First-principles data

H at an interstitial site in amorphous In-Ta oxide (In:Ta = 5:1 at. ratio), mean over sites / HSE06 (relaxed in HSE06) (remark: a learned potential made the glass; not checked against measurements; in r2SCAN it would probably ionise first at most sites) / lowest Em for one H jump from metal to metal, charge -1: 1.00 eV
aqueous ligand-exchange step [Ge(OH)5]⁻ + C7H6O3 = [Ge(C7H4O3)(OH)3]⁻ + 2 H2O, ligand, in any protonation state: salicylate / r2SCAN-D4/SMD//B3LYP-D4 with no outer waters (remark: not checked against measurements, and ωB97M-V/SMD's mean absolute error on binding constants is 9.3 log units) / logarithmic equilibrium constant log K at 25 °C: 5.7
unmodified MgO (100) surface, ordered monolayer of the phosphonic acid C10H6F17O3P (R-PO(OH)2 → RPO3H* + H*, R = 1H,1H,2H,2H-perfluorodecyl, H* on a surface anion), 3.25 molecules per nm², 2 per cell / BEEF-vdW on rev-vdW-DF2 geometries (remark: this kind of calculation missed its lab check; such changes were mostly too negative) / surface-dipole contribution to the work function change on coating (vacuum-level step, no band bending): 2.73 eV
WC [P-6m2], B migration by the interstitial mechanism, on the way B takes a site of C and pushes that atom out, in the fastest direction, within the (001) plane, under 1 bar each of B2H6 and H2, as if the solution stayed dilute and no compound formed / RPBE + harmonic transition-state theory on rescaled r2SCAN geometries and vibrations (remark: not checked against measurements; a lower path may have been missed; beyond the dilute limit, so only a formal value) / base-10 logarithm of the permeability in atoms per meter per second at 400 °C: -9.7 / base-10 logarithm of the permeability in atoms per meter per second at 800 °C: 4.3
β-SiC, Si vacancy adjacent to N incorporated on the C sublattice, 3C polytype, charge -1, spin 1, about C3v symmetry, nucleus: Si with 4 C at 1.88 to 1.89 Å, 4.66 Å from the atom with the most spin, mean of 6 alike / r2SCAN on HSE06 geometries (remark: the isotropic part lacks core polarization) / ²⁹Si isotropic hyperfine coupling constant: -1.96 MHz / axial spin-dipolar term b of the ²⁹Si A-tensor (A∥ = a_iso + 2b): -0.45 MHz
perovskite SrZrO3:N,F (1 N_O + 1 F_O per 8 f.u.), lowest arrangement found, stress-free, space group P1, pseudocubic axes a ≤ b ≤ c, single domain at 0 K and fixed strain / DFT-LDA (remark: the same calculation in r2SCAN+rVV10 missed its lab check; the cell is polar, so this may be a frozen ferroelectric's response) / avg. static dielectric constant κ: 31.2 / total (electronic + ionic) dielectric constant along a: 32.7 / zero-frequency dielectric constant for E ∥ b: 30.0 / static permittivity εc: 31.0
C2H6 on Al-terminated ZrAl3(110) with the ZrAl₃-type (D0₂₃) structure / optB88-vdW//rev-vdW-DF2 (remark: the same calculation in rev-vdW-DF2 missed its lab check on binding energies) / harmonic ΔG_ads at 200 °C, 10 Pa: 0.67 eV / harmonic ΔG_ads at 300 °C, 10 Pa: 0.85 eV / harmonic ΔG_ads at 400 °C, 10 Pa: 1.02 eV
interstitial In near the interface of amorphous HfO2 on amorphous In3GaZn2O8, 0.7 Å into the amorphous In3GaZn2O8 from interface 1, bonded to 5 O at charge +3, bonded to 1 Hf + 3 O + 1 Zn at charge +1, Fermi level at the VBM of amorphous In3GaZn2O8, against tetragonal In / r2SCAN meta-GGA (remark: one site in one model; not checked against measurements) / formation energy for a defect charge of +3: -3.23 eV / formation energy for a defect charge of +2: -1.36 eV / formation energy for a defect charge of +1: -0.34 eV